Compound  Space group  System  Theory  Remark  Surface energy [J/m2]
Mn3Pd20P6(111)  Fm-3m, no. 225  -  r²SCAN  -  1.21
Sr4Fe4O11  Cmmm  (310) surface  r²SCAN  may be polar  1.19
ScTi2N2(011)  Immm, no. 71  -  r²SCAN  -  2.31
Ti3MnB4  Pmmm  (001) surface  r²SCAN  -  2.13
Zr5N2(110)  C2/c, no. 15  -  r²SCAN  -  2.03
stannite CuZn2InSe4(102)  -  -  r²SCAN  -  0.44
Tm2CdIn5(100)  P4/mmm, no. 123  -  r²SCAN  -  0.90
sodium octahydridotriborate (NaB3H8)  Pmmn, no. 59  (101)-oriented surface  r²SCAN+rVV10  -  0.17
Zr5Al3N(21-32)  P6_3/mcm, no. 193  -  r²SCAN  -  1.92
Hf2TlC(0001)  P6_3/mmc, no. 194  -  r²SCAN  -  1.80
LiCuIn2Te4(102)  I-4, no. 82  -  r²SCAN  -  0.37
Nb2VCo3  P63/mmc  (20-21) surface  r²SCAN  -  2.85